Computed values

At the r2SCAN level, FeSbTe (P2_1/c, no. 14) (no spin) shows a formation energy from the elements of 0.03 eV/atom.
According to r2SCAN, Rh5V2Si (Pbam, no. 55) has a crystallographic density Dx of 10.03 g/cm³, an energy above the lowest-energy combination of other phases of -16 meV atom⁻¹, a cohesive energy per atom of 5.75 eV/atom and a density of states at the Fermi level of 0.76 per eV per atom.